rev-vdW-DF2 gives the overall reaction Mo(C6H6)2(g) + 6 CH3CH2OH(g) → Mo(s) + 6 CH3CHO(g) + 6 C2H4(g) (remark: this method missed its lab check, putting depositions too far uphill) a free energy change of the reaction at 200 °C, 1 bar of each gas of 0.04 eV.

r2SCAN+rVV10 predicts that Si(OEt)4 adsorbed on hydroxylated β-Ga2O3(010), with 5.8 terminal OH and 5.8 bridging OH per nm² (adsorbed as the whole molecule, 0.73 per square nanometre) has a net charge of the adsorbed species by Bader partitioning of 0.02 e and an adsorption-induced vacuum level shift of -0.78 eV.

RPBE on r2SCAN geometries gives Sb in solid solution in HfN (hafnium nitride) (Fm-3m, #225) (chemical potentials bounded by the elemental phases or spontaneous vacancy formation, competing compounds not considered) (remark: not checked against measurements) an equilibrium interstitial diffusion activation energy Q in the Hf-rich limit, measured from its lowest-energy site of 8.84 eV and an equilibrium interstitial diffusion activation energy Q in the N-rich limit, measured from its lowest-energy site of 9.60 eV.

DD-r2SCAN predicts that Au at the Zr position in monoclinic zirconia (P2_1/c, #14) (total magnetic moment 0 μB for q = +1 and 1 μB for q = 0) (remark: one charge is never the lowest (negative U); the carrier changes its orbital on the way; one vibration describes it poorly; from an extrapolated curve; such barriers missed their lab check, and real ones can be far lower) has a Marcus barrier height for electron trapping at the defect with charge +1 of 0.08 eV.

RPBE on rescaled r2SCAN geometries predicts that the bound B–vacancy pair, with the vacancy on the C site, in Al1 C1 Ta2 (P6_3/mmc, #194) (remark: not checked against measurements; the lowest interstitial has a host atom off its site, which may take a high barrier to reach; in the undisturbed crystal it would dissolve less, bind to vacancies more strongly and perhaps move faster) has a log10 of the vacancy concentration per host atom required to trap 50% of the B at 100 °C of -38.6, a log10 of the vacancy concentration per host atom required to trap 50% of the B at 400 °C of -21.3 and a log10 of the vacancy concentration per host atom required to trap 50% of the B at 800 °C of -13.3.

r2SCAN meta-GGA gives Br_i diffusion in Ni3Si (trinickel silicide) (Pm-3m, #221) (at rest: Br in a Si site, Si expelled, highest 3D-diffusion saddle, Br neighbours 6 Ni, 1 Si, host Ni off lattice sites) a lowest of the three local vibrational mode energies of Br (host atoms fixed) of 20 meV, an energy quantum of the second-highest of the three localised bromine vibrations with the host held fixed of 32 meV and an energy of the highest of the three local vibrational modes of Br in a frozen host lattice of 41 meV.

PBEsol ΔSCF on r2SCAN+rVV10 geometries predicts that a surface O atom (bonded to Al, and to B of the adsorbate; 0.1 Å below the adsorbate-free surface's top heavy atom) beside intact adsorbed BCl3 on AlN(10-10), with one OH on each top Al and one H on each top N (coverage 1.08 per nm²) (remark: its lab check passed, but had no case like this; the surface is metastable, as it has a lower form; a bond of the surface opens) has an EB(O 1s) (adsorbate-free surface E_vac = 0, calibrated to one experimental line) of 535.52 eV.

rev-vdW-DF2 gives the reaction Rh(MeCp)(chd)* → Rh(cyclo[C(CH2)CHCHCHCH])(chd)* + H* on Rh(100) (chd: 1,3-cyclohexadiene) (remark: this method missed its lab check) an ETS − E(gas-phase reactant) of -1.41 eV.

r2SCAN meta-GGA gives Au at the Zn position in ordered Mg0.25Zn0.75Se (P-43m, #215) (chemically ordered alloy) a closest gold–selenium distance, charge state 0 of 2.57 angstrom, an off-center distance of the Au dopant, charge state 0 of 0.01 angstrom, a closest gold–selenium distance, charge state -1 of 2.61 angstrom and an off-center distance of the Au dopant, charge state -1 of 0.01 angstrom.

rev-vdW-DF2 predicts that an ordered monolayer of the carboxylic acid C7H6O2 (R-COOH → RCOO* + ½ H2, R = phenyl) on pristine (111) facet of Pt (areal density 3.75 nm⁻², 1-molecule supercell) (remark: this kind of calculation missed its lab check; such changes were mostly too negative) has a work function difference (coated minus uncoated) of -2.09 eV.

r2SCAN meta-GGA predicts that an O atom (bonded to 2 In and 1 Ga; to 2 In and 2 Ga without the defect; 2.90 Å from the defect) at interstitial H (charge -1; as a hydroxyl; nearest metals Zn at 2.2 Å, Zn at 2.4 Å, Zn at 2.5 Å, In at 3.0 Å and In at 3.1 Å) in amorphous In-Ga-Zn oxide (In:Ga:Zn = 3:2:1) (remark: such values missed their lab check; a learned potential made the glass; the structure isn't a minimum in HSE06; it may ionize in a larger cell; metals trap two of the electrons, and in HSE06 such forms are almost never as stable as charge +1) has a ¹⁷O quadrupolar coupling constant C_Q of 4.48 MHz and an EFG asymmetry parameter η of 0.33.

harmonic transition-state theory on RPBE//rev-vdW-DF2 predicts that Ir(cyclo[C(CH2CH2)CHCHCHCH])(chd)* → Ir(chd)* + cyclo[C(CH2CH2)CHCHCHCH]* on Ir(100) (chd: 1,3-cyclohexadiene) has a lg(k_rev/s⁻¹) at 300 °C, site-normalised, unit coverages of -5.8.

optB88-vdW//rev-vdW-DF2 predicts that the reaction Ni(tmeda)Cl2* → NiCl2* + tmeda* on Ni/Si-terminated NiSi(010) (axes b < a < c) (tmeda: tetramethylethylenediamine) (remark: this method puts whole depositions too far uphill) has an energy of reaction with all species adsorbed separately of -0.12 eV.

ωB97M-V/SMD//B3LYP-D4 gives the aqueous cleavage of the Al-O bond of Al(OH)F(H2O)-OAl(OH)2(H2O) (a cluster model of Al2O3) by H2O2 (keeping its O-O bond) (3 further explicit waters, etchant at 1 mol/L, a path on which the metal first binds the new group) (remark: this method missed its lab check; includes the metal's uptake of water; the metal may hold too few waters; forms with a further bridge, which can be much lower, were left out) a G(reactant complex) − G(separated reactants) at 25 °C of -26.5 kJ/mol.

LAK on r2SCAN geometries predicts that the F-43m phase of GaP with Be-for-Ga substitution at 6.25% of the Ga positions (doping level 1.5×10²¹ cm⁻³) (neutral dopants in a periodic supercell, undoped r2SCAN lattice parameters, without SOC) (remark: not checked against measurements) has a Fermi velocity relative to that of the undoped band, corrected for supercell zone folding of 0.98, a fraction of spectral weight remaining in the unfolded band at the Fermi surface (FS) of 97 %, a contribution of beryllium orbitals to the band on the Fermi surface (FS) of 1.7 % and a contribution of the replaced host atom to the band at the Fermi surface before doping of 1.7 %.

HSE06 hybrid DFT gives Au on Ge's site in rutile GeO2 (P42/mnm) (charge -1, spin 1, about D2h symmetry, nucleus: Ge with 6 O at 1.82 to 1.94 Å, 2.92 Å from the atom with the most spin, mean of 2 alike) (remark: the isotropic part lacks core polarization) an isotropic ⁷³Ge hyperfine constant of 4.59 MHz and a ⁷³Ge dipolar hyperfine constant T (A∥ = a_iso + 2T) of -0.08 MHz.